{"formula": "ordered Si0.5Ge0.5O2", "sg": "#82", "xc": "HSE06", "calculated band gap [eV]": 6.83}
{"formula": "FePS4", "sg": "#12", "xc": "rev-vdW-DF2", "formation energy [eV per atom]": -0.44}
{"formula": "YFeCd5", "sg": "#123", "case": "(110) in-plane biaxial strain of +0.8%", "xc": "HSE06", "remark": "not the ground state", "magnetic moment [μB per atom]": 0.00}
{"formula": "ordered InBr0.8I0.2", "sg": "#12", "xc": "OFR2", "remark": "doubtful", "electron effective mass [electron masses]": 0.29}
{"formula": "SnGeTe3", "sg": "#162", "xc": "rVV10", "formation energy [eV per atom]": -0.13}
{"formula": "Cr3Zn3O8", "sg": "R-3m", "case": "spins parallel", "xc": "LDA", "magnetic moment [μB per atom]": 0.57}
{"formula": "Ba8Cu3Au3Zn2", "sg": "P1", "xc": "HSEsol", "calculated band gap [eV]": 0.00}
{"formula": "BiCrCl6", "sg": "#5", "case": "UUD spin structure", "xc": "HSE06", "largest spin moment on one atom [μB]": 2.782, "energy relative to the parallel start [meV per Cr atom]": -0.975}
{"formula": "BaPdP2", "sg": "#63", "xc": "PBEsol", "density of states within about 0.2 eV of the Fermi level [states/eV per atom]": 0.341}
{"formula": "InAlPAs", "sg": "#31", "xc": "HSE06@PBE", "calculated smallest direct gap [eV]": 1.973}
{"formula": "HfVSb", "sg": "#139", "case": "(110) plane strained biaxially by +1%, remaining dimensions unchanged", "xc": "r2SCAN", "density of states within about 0.2 eV of the Fermi level [states/eV per atom]": 0.523, "energy relative to the unstrained cell [meV/atom]": 4.289, "mean in-plane stress, positive in tension [GPa]": 3.457}
{"formula": "AuAgBr5", "sg": "C2/m", "case": "-0.8% biaxial strain in the (100) plane", "xc": "r²SCAN+D3(BJ)", "density of states within about 0.2 eV of the Fermi level [states/eV per atom]": 0.269, "energy relative to the unstrained cell [meV/atom]": 0.717, "mean in-plane stress, positive in tension [GPa]": -0.469}
{"formula": "MgZnO2", "sg": "P3m1", "case": "-3% uniaxial strain along [11-20]", "xc": "PBEsol", "energy relative to the unstrained cell [meV/atom]": 4.275, "uniaxial stress, positive in tension [GPa]": -3.798}
{"formula": "PuRh2Si2", "sg": "I4/mmm", "case": "+2% biaxial strain in the (100) plane", "xc": "rVV10", "remark": "not the ground state", "magnetic moment [μB per atom]": 1.07}
{"formula": "Ca2ZnSi", "sg": "#225", "xc": "PBEsol", "remark": "without LO-TO splitting", "highest zone-center phonon [cm⁻¹]": 219}
{"formula": "BaTiH4", "sg": "R-3m", "xc": "HSE06", "calculated band gap [eV]": 0.00}